Calculated properties

With r2SCAN shifted to the HSE06 gap, we obtain for CsMn5S8 (space group P1) a real part of the refractive index at 589 nm with the electric field 30° off the a axis of 2.79, a refractive index at 589 nm nearly normal to the ac plane of 3.41 and a RI at 589 nm (25° from the c axis) of 3.57.